Simulation summary

compound & space group & system & theory & remark & result \\
\hline
Fe2La2O3S2 & I4/mmm & -1.2% uniaxial strain along [110] & r²SCAN & doubtful: the average over energy may be far from the value at the Fermi level itself, and can even change the other way & DOS within ~0.2 eV of EF 0.255 states/eV per atom \\
C4H6Cl10Si4 & P-1 & at 2 GPa & r2SCAN+D3(BJ) & - & longest H bond length in the first coordination shell 1.098 Å; volumetric strain -11.98 % \\
defect chalcopyrite mercury gallium telluride & - & - & GLLB-SC & - & calculated bandgap 1.3 eV \\
Co3NiPt2 & C2/m & - & EAM (force field) & - & frequency of the lowest Γ-point optical mode (negative values denote imaginary frequencies) 83.98 1/cm \\
TiGe & Cmmm & - & HSE06 & - & frequency of the lowest Γ-point optical mode (negative values denote imaginary frequencies) 108.5 1/cm \\
C2H6Zn & P21/c & - & G0W0+BSE & - & lowest direct exciton binding energy 1.458 eV; photon energy of the first optically allowed exciton resonance 5.860 eV; refractive index n at 589 nm with electron-hole interaction 1.742 \\
InSbS3Se & P1 & - & PBEsol & doubtful: it relaxed to a cell whose proportions differ from the given one's by over 8% & directionally averaged hole effective mass (harmonic mean) 0.438 mₑ; Voigt–Reuss–Hill shear modulus 7.68 GPa; Young's modulus (Voigt–Reuss–Hill average) 19.66 GPa; Poisson's ratio from the Hill-averaged bulk and shear moduli 0.279; aggregate compressional wave velocity VP 2.477 km s⁻¹ \\
Pt4Ti2HfSb4 & Ama2 & - & PET-OMat-S (machine-learned potential) & - & cell volume per atom 22 Å³/atom \\
V6MoFe & P4/mmm & +2.4% biaxial strain in the (001) plane & WC & - & DOS within ~0.2 eV of EF 1.049 states/eV per atom \\
GaSF & P3m1 & at 1 GPa & AK13 & - & directionally averaged hole effective mass (harmonic mean) 2.328 mₑ \\
InK4BrCl4 & Cm & +2.4% biaxial strain in the (001) plane, other dimensions held & r²SCAN & - & directionally averaged hole effective mass (harmonic mean) 1.083 mₑ; strain energy 4.247 meV atom⁻¹; mean in-plane stress σ∥ (positive = tensile) 0.957 GPa \\
Sn3Pb3Se4Te2 & C2/m & +6.75% shear strain between [010] and [001] & SOGGA & - & strain energy 6.156 meV atom⁻¹; shear stress 0.942 GPa \\
C7H13Cl2N & P212121 & - & r2SCAN+D3(BJ)-ATM & - & calculated lowest direct bandgap 5.435 eV \\
Rh2MnS4 & Fd-3m & - & PBEsol & - & polycrystalline shear wave velocity 2.727 km s⁻¹; Debye temperature from elastic constants 353.7 K; directionally averaged hole effective mass (harmonic mean) 1.409 mₑ \\
NbBiPb2O6 & R3 & - & B1WC & - & calculated bandgap 3.1 eV \\
CoRh7 & I4/mmm & - & LDA & - & DOS within ~0.4 eV of EF 1.350 states/eV per atom; maximum local spin moment 1.482 Bohr magnetons \\
SnSi4C & Imm2 & -1.2% biaxial strain in the (001) plane & r²SCAN & - & DOS within ~0.2 eV of EF 0.157 states/eV per atom; strain energy 3.190 meV atom⁻¹; mean in-plane stress σ∥ (positive = tensile) -2.074 GPa \\
Ga4AlN2As3 & R3m & +2% biaxial strain in the (0001) plane, other dimensions held & r²SCAN & - & DOS within ~0.2 eV of EF 0.062 states/eV per atom; strain energy 9.280 meV atom⁻¹; mean in-plane stress σ∥ (positive = tensile) 4.045 GPa \\
MgHgPb2As4 & I-4 & +1% biaxial strain in the (001) plane & HSE06 & - & calculated bandgap 0.0 eV \\
InAu5 & P4/mmm & - & HSE06 & - & heat of formation -0.1 eV atom⁻¹ \\
ordered Al0.5Ga0.5 & Cmcm & - & LDA & - & heat of formation 0.1 eV atom⁻¹ \\
ordered W0.75Mo0.25O3 & I4mm & -1.2% uniaxial strain along [100] & TASK & doubtful & imaginary refractive index (589 nm) 0.088 \\
Ni6Zr7 & R-3m & - & PBEsol & - & calculated bandgap 0.0 eV \\
Ba2TlKBr6 & R3 & - & PET-OMAD-S (machine-learned potential) & without LO-TO splitting & highest phonon wavenumber at q = 0 (without LO–TO splitting) 129 1/cm \\